DFT results

Calculations on a vanadium disilicide contact on cadmium selenide (0001) with r2SCAN with HSE06 band edges (remark: this method failed a lab check: a barrier's change between two contacts on one III–V crystal; this method failed a lab check: a barrier's change between two nitrides or other such compounds on Si or Ge) yield a Schottky barrier to the conduction band of -0.343 eV and a Schottky barrier to the valence band of 1.76 eV.
With r2SCAN+rVV10 with HSE06 band edges, we obtain for the tantalum (111)–1L-GeSe interface (remark: the sheet didn't stay whole; this method failed a lab check: a barrier's change between two contacts, against spectra) a Schottky barrier to the conduction band of 1.20 eV and a Schottky barrier to the valence band of 0.666 eV.
With r2SCAN+rVV10, we obtain for Mg3P2O8 (011) [P21/c] covered by scandium niobate (110) [P2/c] a work of separation W_sep of 0.897 J m-2, a shortest interfacial contact distance of 1.99 Å and a potential step due to the interface dipole of -1.58 eV.
With r2SCAN+rVV10, we obtain for titanium nickel tin (110) [F-43m] covered by platinum (111) [Fm-3m], lattice match 2 a shortest interfacial contact distance of 2.45 Å and a potential step due to the interface dipole of 1.55 eV.
With G0W0 with spin-orbit coupling, we obtain for CaCdC2O6 in R-3, rhombohedral a computed energy gap of 6.70 eV.
Calculations on a titanium silicon carbide contact on silicon (001) with r2SCAN with HSE06 band edges (remark: this method failed a lab check: a barrier's change between two nitrides or other such compounds on Si or Ge) yield a Schottky barrier to the conduction band of 0.458 eV and a Schottky barrier to the valence band of 0.661 eV.
Calculations on the Ba2OTe (001) [P4/nmm]/CZTS (100) [I-4] heterointerface with r2SCAN+rVV10 with HSE06 band edges yield a valence band offset of Ba2OTe with respect to Cu2ZnSnS4 of 0.368 eV and a conduction band offset of Ba2OTe with respect to Cu2ZnSnS4 of 1.45 eV.
With r2SCAN+rVV10, we obtain for boron nitride (110) [F-43m] covered by CaGa2As2 (10-14) [R-3m] a work of separation W_sep of 0.457 J m-2, a shortest interfacial contact distance of 2.70 Å and a potential step due to the interface dipole of -0.0777 eV.
With r2SCAN+rVV10 with HSE06 band edges, we obtain for a Mo2GaC (0001) [P63/mmc] contact on K2PtS2 (011) [Immm] (remark: this method failed a lab check: a barrier's change between two metals on one substrate) a Schottky barrier to the conduction band of 0.296 eV and a Schottky barrier to the valence band of 2.11 eV.
With r2SCAN+rVV10 with HSE06 band edges, we obtain for Im-3m Ta(110) on R-3m RbDyO2(10-14), fit 3 (remark: this method failed a lab check: a barrier's change between two metals on one substrate; 4f levels left out) a Schottky barrier to the conduction band of 0.880 eV and a Schottky barrier to the valence band of 4.16 eV.
With r2SCAN+rVV10, we obtain for bismuth metasilicate (100) [Cmc21] covered by platinum (100) [Fm-3m], lattice match 3 a shortest interfacial contact distance of 2.02 Å and a potential step due to the interface dipole of 0.0382 eV.
With DFT (r2SCAN), we obtain for an Ir3Cd/a-HfO2 stack (remark: a learned potential made the glass; this method failed a lab check: effective work function on HfO₂) a gate electrode EWF of 4.23 eV.
Calculations on R3m GeTe(11-20) on F-43m InP(100) with r2SCAN+rVV10 yield a work of separation W_sep of 0.957 J m-2, a shortest interfacial contact distance of 2.36 Å and a potential step due to the interface dipole of 0.390 eV.
Calculations on ThNi2 (0001) [P6/mmm] covered by platinum (111) [Fm-3m], lattice match 2 with r2SCAN+rVV10 yield a work of separation W_sep of 4.59 J m-2, a shortest interfacial contact distance of 2.71 Å and a junction contact potential of 2.72 eV.
Calculations on tungsten trioxide (001) [P4/nmm] covered by potassium bromide (100) [Fm-3m] with r2SCAN+rVV10 yield a work of separation W_sep of 0.151 J m-2, a shortest interfacial contact distance of 2.75 Å and a potential step due to the interface dipole of -0.494 eV.
Calculations on cadmium sulfide (11-20) [P63mc] covered by silver metasilicate (001) [P212121] with r2SCAN+rVV10 yield a work of separation W_sep of 1.15 J m-2, a shortest interfacial contact distance of 2.20 Å and a potential step due to the interface dipole of -0.494 eV.